DFT results

## bare Si(100) in the p(2×2) buckled-dimer reconstruction, surface Si atom (bonded to 3 Si, and to I of the adsorbate; 0.3 Å below the adsorbate-free surface's top heavy atom; one of 4 alike) beside reacted SiI4 (split into I2Si (on Si) and 2 × I (on Si)), coverage 0.85 per nm²
r2SCAN+rVV10 results
remark: other products may be lower
lower end of the Si–Si bond-length range: 2.37 Å
maximum Si–Si bond length: 2.43 Å
Si(surface)-I(adsorbate) bond distance: 2.51 Å

## bare C54-phase TiSi2(001), surface Si atom (bonded to 2 Si and 4 Ti, and to C of the adsorbate; 0.1 Å above the adsorbate-free surface's top heavy atom; one of 2 alike) beside intact adsorbed hexafluorobutadiene, coverage 0.64 per nm²
r2SCAN+rVV10 results
remark: the thin slab distorts; the surface is metastable, as it has a lower form; at best metastable, as a reacted form is lower
lower end of the Si–Si bond-length range: 2.54 Å
maximum Si–Si bond length: 2.58 Å
Si-Ti bond length (min): 2.61 Å
longest Si-Ti bond distance: 2.98 Å
Si(surface)-C(adsorbate) bond distance: 1.99 Å